| crystal | symmetry | case | functional | BTE-calculated mean phonon thermal conductivity κ<sub>ph</sub> at 300 K using the r²SCAN functional [W/mK] | r2SCAN phonon thermal conductivity κ<sub>ph</sub> in the direction of poorest heat conduction at 300 K [W/mK] | κ<sub>ph</sub> anisotropy ratio (max/min, 300 K, r2SCAN-BTE) | average phonon linewidth-to-frequency ratio at 300 K from the Boltzmann transport equation with r2SCAN [%] | off-diagonal fraction κ<sub>OD</sub>/κ<sub>L</sub> at 300 K (BTE, r2SCAN) [%] | experiment |
|---|---|---|---|---|---|---|---|---|---|
| 4H-ZnS | P63mc | temperature: 300 | Boltzmann equation in r2SCAN | 31.03 | 30.1 | 1.05 | 1.83 | 0.51 | ZnS (phase not stated): thermal conductivity 27 W/(m K) (polycrystal, CVD, multispectral grade) |